Computed values

bare Ge(100), with buckled dimers (p(2×2)), C atom (bonded to 3 H and Si; one of 3 alike) of intact adsorbed SiHMe3, coverage 0.78 per nm² | HSE06 ΔSCF on r²SCAN+rVV10 geometries (remark: not checked against measurements) | core-level C 1s binding-energy shift (relative to C bonded to 3 H and Si in gaseous SiHMe3): -0.75 eV
α-aluminium oxide, Al self-interstitial, M_tot = 0 μ_B at q = +1, M_tot = 1 μ_B at q = 0, metastable state at q = +1 | DD-r²SCAN | offset ΔQ of the potential energy curve minima for charge states +1 and 0: 2.97 amu^½ Å | maximum atomic displacement between charge states +1 and 0: 0.47 Å
a-Ga2O3, H atom (neighbours Ga at 1.55 Å (which has 4 O); nearest O at 2.52 and 2.56 Å) at an O vacancy with one H 3.0 Å away (charge 0; as H on metal; the missing O was bonded to 3 Ga; the metals nearest to the vacant site are Ga at 1.2 Å, Ga at 1.8 Å, Ga at 2.5 Å, Ga at 3.1 Å and Ga at 3.2 Å) | LAK on r²SCAN geometries (remark: not checked against measurements; a learned potential made the glass; this form is never the stable one in HSE06) | A_iso(¹H): 16.3 MHz | principal hyperfine parameter Aii of ¹H (smallest in magnitude): 14.1 MHz | intermediate-magnitude principal value of the ¹H hyperfine tensor: 15.3 MHz | A_max(¹H) (hyperfine principal value of largest magnitude): 19.7 MHz
zinc blende gallium monoarsenide [F-43m, No. 216], complex formed by a Sn-on-Ga substitution and a Ga-site vacancy, charge 0, spin 1, about Cs symmetry, nucleus: Ga with 4 As at 2.44 to 2.47 Å, 4.58 Å from the atom with the most spin, mean of 2 alike | DFT-HSE06 (remark: probably depends on the cell's size) | integrated spin magnetization in the atom's Voronoi volume: 0.008 electrons | PAW-sphere s spin population of the atom: -0.003 electrons | l = 1 component of the spin population in the atom's PAW sphere: 0.001 electrons | d-orbital spin population in the atom's PAW sphere: 0.006 electrons
V_N near the Si3N4/Si(111) interface, 1.2 Å from interface 1 in a-Si3N4, coordinated by 3 Si | DFT-HSE06 (remark: one site in one model; this method missed its lab check) | Fermi contact coupling of 29Si at the atom carrying the most spin, charge state 0: -678.7 MHz
Si0.5Ge0.5(100):OH,H with OH bonded to each dimer Si and H to each dimer Ge, on alternate sides of the row, reaction O-H* + AlMe3 → O-AlMe2* + CH4 (first ligand exchange), 1.22 nm² surface cell | RPBE//r²SCAN+rVV10 (remark: r2SCAN+rVV10 missed its lab check on barriers; one random arrangement of the alloy) | transition-state energy relative to the adsorbed state: 0.49 eV | ETS − E(separated reactants): 0.29 eV | reverse barrier from the adsorbed products: 1.70 eV
Ir(CH2CHCH2)(CH2CCH2) on IrSi(011) (axes b < a < c), Si termination, precovered with 15.3 Si per nm², surface cell area 1.57 nm² | optB88-vdW//rev-vdW-DF2 (remark: the same calculation in rev-vdW-DF2 missed its lab check on clean surfaces; the surface itself rearranges; the layer is metastable; it binds differently on the clean surface) | weakening of adsorption relative to the clean surface (positive if weaker): -0.89 eV
B4 zinc monoxide, complex formed by a F-on-O substitution and a Na-on-Zn substitution, charge 0, Cs symmetry, local vibrational mode: the highest of 2, shared by the defect's F and Na, in a phonon gap | HSE06 at r²SCAN's lattice (remark: its lab check passed, but had no case like this) | harmonic frequency: 319 cm-1
Mo3Al [Pm-3n], Cu on Al's site, rich limits set by the pure elements or spontaneous vacancies, ignoring other compounds | DFT-r2SCAN (remark: not checked against measurements) | defect formation energy of dissolved Cu, Mo-rich chemical potentials, bulk Cu reference: 0.45 eV | defect formation energy of dissolved Cu, Al-rich chemical potentials, bulk Cu reference: 1.47 eV
Si–O bond hydrolysis of SiH3-OH in water, competing direct path, no adduct formed, not the lowest path found, 3 extra explicit waters, pure water | LC-ωPBE-D3(BJ)/SMD//B3LYP-D4 (remark: this method missed its lab check) | Δ‡G at 25 °C (greatest increase from the reactants or any preceding local minimum): 92.8 kJ/mol
Pca2₁ ZrO2 with 12.5% Ti on the cation sites, Zr28Ti4O64 SQS (one configuration), (001) film strained biaxially by -2%, collective polarization reversal, anions crossing the cation planes, Pbcm-mediated | DFT (LDA) (remark: the same calculation in r2SCAN+rVV10 missed its lab check; real films switch at far lower fields) | intrinsic coercive field from the maximum slope of the switching path, forward: 13.1 MV/cm | intrinsic coercive field from the maximum slope of the switching path, backward: 12.3 MV/cm
amorphous Ga-Zn oxide (Ga:Zn = 5:1), O atom (bonded to 3 Ga; 3.57 Å from the defect) at interstitial H (charge -1; as a hydroxyl; nearest metals Ga at 2.5 Å, Zn at 2.5 Å, Ga at 2.6 Å, Ga at 2.7 Å and Ga at 2.9 Å) | HSE06 on r²SCAN geometries (remark: such values missed their lab check; a learned potential made the glass; metals trap two of the electrons) | C_Q(¹⁷O): 6.32 MHz
gas-phase oxidative addition RhCp + HF → RhHCpF | ωB97X-D3(BJ) | Δ‡S at 298 K and 1 bar (singlet PES, referenced to separated reactants): -130.6 J/(mol K) | zero-point energy correction to the activation enthalpy from separated reactants (singlet pathway): -2.8 kJ/mol
clean m-ZrO2 (001) surface, etch step *OH + *OH → *O + H2O(g) (H2O forming from OH and a neighbouring OH; once the site has reacted with 2 HCl), 1.07 nm² surface cell | RPBE//r²SCAN+rVV10 (remark: not checked against measurements; the initial surface may have a lower form; the product is barely a minimum; the surface is metastable, as it has a lower form) | reverse barrier from the adsorbed products: 0.04 eV
(Zn, Si)-codoped w-GaN with Zn on 16.7% and Si on 16.7% of cation sites, (0001)-oriented film at -2% epitaxial strain, biaxial, one Ga32Zn8Si8N48 special quasirandom structure, uniform switching through the hexagonal layered (h-BN-type) phase | HSE06 on r²SCAN+rVV10 geometries (remark: not checked against measurements) | polarization reversal barrier: 637.7 meV per formula unit
Ti on Ru's site in amorphous Ru50Zr50, mean over sites | RPBE on r²SCAN geometries (remark: not checked against measurements; a learned potential made the glass; some hops differ from the host atom's; sites were chosen for an easy hop of the host's atom) | vacancy binding energy, Eb, with a neighbouring Ru vacancy (positive if attractive): -0.40 eV
one In atom on free-standing single-layer h-BN with one missing B atom, under 4% biaxial tensile strain, activated state for permeation through the membrane | r²SCAN+rVV10 | d⊥ from the sheet mid-plane: 0.00 Å | Bader charge of In: 1.61 e | Hirshfeld spin population of In, N↑ − N↓: 0.00 μ_B | total spin magnetic moment: 0.0 μ_B | shortest In-N distance: 1.91 Å | energy cost of deforming the sheet: 0.83 eV
pristine Rh(111), O atom (in C3NiO3; bonded to C; O-C 1.14 Å) of the adsorbed product of the step Ni(CO)4 → Ni(CO)3* + CO*, at a coverage of 1.01/nm² | r²SCAN ΔSCF on r²SCAN+rVV10 geometries (remark: not checked against measurements; the product may have lower forms; a charge-transfer final state, so the main line may lie higher) | BE(O 1s) + Φ(adsorbate-free surface) − BE(O 1s, O bonded to C in Ni(CO)4 gas): -2.57 eV | O 1s BE shift due to final-state effects, referenced to O bound to C in Ni(CO)4 vapor (WF of the adsorbate-free surface added to the BE): -2.40 eV
CH3N(CH)CH2CN(CH)CH3(a) → CH3N(C)CH2CN(CH)CH3(a) + H(a) on the Co(0001) facet | harmonic transition-state theory on rev-vdW-DF2 (remark: this method missed its lab check on barriers; the program warned about an electronic state) | log10 kf(200 °C) in s⁻¹: 13.0 | log10 kf(300 °C) in s⁻¹: 13.1 | log10 kf(400 °C) in s⁻¹: 13.1 | log10 kb (s⁻¹ per site, unit coverages) at 300 °C: 7.1
threefold-coordinated Si atom with one dangling bond and three O neighbours, near the interface between SiO2 and Si(001), 3.1 Å into the amorphous SiO2 from interface 1, total charge 0, reaction: Si• + NH3 → Si-NH2 + H | DFT-HSE06 (remark: one path at one site in one model; the bonds that change differ from those named; the products have a lower arrangement; not checked against measurements) | Ea,rev: 0.34 eV
InAs (F-43m) with Cl on 6.25% of the As sites (1.1×10²¹ cm⁻³), periodic array of neutral dopants, at the undoped r2SCAN+rVV10 lattice, site symmetry mm2, no spin-orbit coupling | LAK on r²SCAN geometries (remark: not checked against measurements; the host is distorted throughout the cell) | computed mean in-gap impurity-band position ⟨EIB⟩ − E_VBM: 0.10 eV | computed onset of the in-gap impurity band (VBM set to zero): -0.12 eV | computed in-gap impurity band maximum above the valence band edge: 0.19 eV | in-gap impurity band filling: 100 % | weight of the in-gap impurity states on the Cl site: 7 % | projection of the in-gap impurity band onto the atoms adjacent to Cl: 33 %
dissociation of adsorbed CH3CH2OH into adsorbed CH3CHOH and H on CH2CHCH2-precovered Ru(0001) (2.9 CH2CHCH2 per nm²), surface cell area 1.02 nm² | harmonic transition-state theory on rev-vdW-DF2 (remark: this method missed its lab check on clean surfaces' barriers; any barrier to entering the layer is left out) | log10 of the reactive sticking coefficient at 300 °C, neglecting site blocking by the layer: -5.6
diamond cubic Si [Fd-3m], Pt on Si's site next to Se on Si's site, charge +1, spin 1/2, about C1 symmetry | DFT-HSE06 (remark: sensitive to the k-mesh) | integrated spin density summed over all Pt sites: 0.24 electrons | integrated spin density summed over all Se sites: 0.02 electrons | integrated spin density summed over all Si sites: 0.74 electrons
monoclinic HfO2 [P21/c], La on Hf's site next to Sc on Hf's site, charge -1, spin 1/2, about C1 symmetry, nucleus: La with 7 O at 2.23 to 2.47 Å, part of the defect, 2.35 Å from the atom with the most spin | PBEsol on HSE06 geometries (remark: this charge is never the stable one) | integrated spin magnetization in the atom's Voronoi volume: 0.029 electrons